First-principles data

formula & system & method & remark & result \\
\hline
splitting of SiH₃N(CH₃)₂* into co-products N(CH₃)₂* and SiH₃* on the (110) face of molybdenum & - & rev-vdW-DF2 & not checked against measurements & reaction energy (each species adsorbed separately) -0.19 eV \\
Langmuir–Hinshelwood step NH* + O* → OH* + N* on Al/Ni-terminated NiAl(110) & - & RPBE//rev-vdW-DF2 & not checked against measurements & reaction energy (each species adsorbed separately) 0.85 eV \\
dissociation of CH₂NCH* into CH₂NC* and H* on N-terminated ε-TaN(10-11) & - & RPBE//rev-vdW-DF2 & not checked against measurements & reaction energy (each species adsorbed separately) 0.16 eV \\
amorphous Al₂O₃ surface with an OH density of 7.2 nm⁻² & reaction O-H* + Mo(NMe2)4 → O-Mo(NMe2)3* + HNMe2 (Mo(NMe2)4 = tetrakis(dimethylamido)molybdenum) at a full inhibitor layer of bis(dimethylamino)dimethylsilane (bound by SiMe2(NMe2)2 + H* → SiC4H12N* + C2H7N; 1.8 per nm²), A = 1.11 nm² per cell & rev-vdW-DF2//r2SCAN+rVV10 & not checked against measurements; its electronic state is in doubt; one patch of a glass that a learned potential made; the slab has a lower form & reaction energy (from the separated reactants to the adsorbed products) 0.43 eV \\
reaction Ti(CH3CH(CH3)O)3(CH3C(CH3)O)* → Ti(CH3CH(CH3)O)3* + CH3C(CH3)O* on Si-terminated C49-TiSi2(021) (axes a < c < b) & - & RPBE//rev-vdW-DF2 & this method puts whole depositions too far uphill; the surface itself rearranges & reaction energy (each species adsorbed separately) 0.25 eV \\
surface step Al(CH₃)₂Cl* + CoCl₂* → Al(CH₃)₂Cl₂* + CoCl* on the Al/Co-terminated (110) face of CoAl & - & rev-vdW-DF2 & this method puts whole depositions too far uphill; a bond is so stretched that an adsorbate may be little more than its pieces; a pose with a barely broken bond is lower; the program warned about an electronic state & reaction energy (each species adsorbed separately) -0.66 eV \\
model Ru native oxide: disordered RuO₂ overlayer on Ru(0001), 3.8 OH per nm² & reaction [C4H12NSi]* + Ru(tmm)(CO)3 → [C4H12NSi]Ru(tmm)(CO)2* + CO (Ru(tmm)(CO)3 = tricarbonyl(trimethylenemethane)ruthenium) at a full inhibitor layer of bis(dimethylamino)dimethylsilane (bound by SiMe2(NMe2)2 + H* → SiC4H12N* + C2H7N; 1.9 per nm²), A = 1.57 nm² per cell & r2SCAN+rVV10 & not checked against measurements; one patch of a glass that a learned potential made & reaction energy (from the separated reactants to the adsorbed products) 0.83 eV; reaction energy (from the separated reactants to the separated products) 0.85 eV \\
MoSi₂(10-11) surface reaction SiH₂Cl* → SiH₂* + Cl* (hexagonal crystal structure, Si-terminated slab) & - & rev-vdW-DF2 & not checked against measurements; a pose with a barely broken bond is lower & reaction energy (each species adsorbed separately) -0.54 eV \\
surface reaction CHC(CF₃)O(ads) + O(ads) → CC(CF₃)O(ads) + OH(ads) on Rh(111) & - & r2SCAN+rVV10//rev-vdW-DF2 & not checked against measurements; the slab's lower magnetic state isn't used & reaction energy (each species adsorbed separately) 0.18 eV \\
amorphous HfO2 with 6.7 OH per nm² & reaction O-H* + Ru(EtCp)2 → O-Ru(EtCp)* + EtCpH (Ru(EtCp)2 = bis(ethylcyclopentadienyl)ruthenium) at a full inhibitor layer of bis(dimethylamino)dimethylsilane (bound by SiMe2(NMe2)2 + H* → SiC4H12N* + C2H7N; 1.7 per nm²), 1.19 nm² cell & rev-vdW-DF2//r2SCAN+rVV10 & not checked against measurements; a surface atom is drawn up, over an unknown barrier; one patch of a glass that a learned potential made & reaction energy (from the separated reactants to the adsorbed products) 2.42 eV \\
Ge-terminated Si(001)-(2×1), clean apart from the reaction site, with Ge as the top atomic layer & reaction C(CH3)3* → H* + CH2C(CH3)2(g) (β-hydride elimination; the group's β H atom goes to a surface Ge atom that is two bonds from its site) at the two atoms of one dimer (Ge-C(CH3)3 and Ge-H), A = 2.36 nm² per surface cell & HSE06-D3(BJ)//r2SCAN+rVV10 & not checked against measurements; a state with two lone dangling bonds may have a lower, spin-polarized form; its electronic state is in doubt & reaction energy (to the separated products) 2.01 eV; desorption energy of the gaseous product 1.07 eV \\
the reaction CH3C(C)NCHC* → CH2C(C)NCHC* + H* on Ni(111) & - & rev-vdW-DF2 & not checked against measurements & reaction energy (each species adsorbed separately) 0.56 eV \\
the reaction Me-amd* → CH3NC(CH3)NCH2* + H* on Ru(0001) & Me-amd: N,N'-dimethylacetamidinate & RPBE//rev-vdW-DF2 & not checked against measurements & reaction energy (each species adsorbed separately) -0.32 eV \\
amorphous Zr2Al2O7 & reaction Al-O + H2O → Al-OH + H-O of one molecule with one Al-O bond, mean over 3 typical bonds & PBE0-D3(BJ) on r2SCAN+rVV10 geometries & the same calculation in r2SCAN+rVV10 missed its lab check on reaction energies; a learned potential made the glass; the search is unsure in glasses with a metal; many such bonds gave no path; at some sites the attacked bond doesn't fully break & reaction energy (from the free gas and the empty glass, negative if favourable) 0.62 eV \\
amorphous Ta₂O₅ surface with an OH density of 4.7 nm⁻² & reaction C4H10O3P* + H2O → BuPO3H2 + OH* at a full inhibitor layer of butylphosphonic acid (bound by BuPO3H2 + OH* → PC4H10O3* + H2O; 4.7 per nm²), A = 1.27 nm² per cell & HSE06-D3(BJ)//r2SCAN+rVV10 & r2SCAN+rVV10 missed its lab check on layers' densities and losses; one patch of a glass that a learned potential made; the reference surface relaxed to a lower form; the slab has a lower form & reaction energy (from the separated reactants to the adsorbed products) -0.34 eV; reaction energy (from the separated reactants to the separated products) 1.58 eV; desorption energy of the gaseous product 1.92 eV \\
amorphous Si₃N₄ with 4.3×10¹⁴ cm⁻² NH₂ and 4.3×10¹⁴ cm⁻² NH & reaction NH2* + AcOH → OAc* + NH3 (AcOH = acetic acid), A = 1.16 nm² per cell & optB88-vdW//r2SCAN+rVV10 & not checked against measurements; its edge-sharing tetrahedra may be unusually reactive; one patch of a glass that a learned potential made; the slab has a lower form & reaction energy (from the separated reactants to the adsorbed products) -1.02 eV; reaction energy (from the separated reactants to the separated products) -0.68 eV; desorption energy of the gaseous product 0.34 eV \\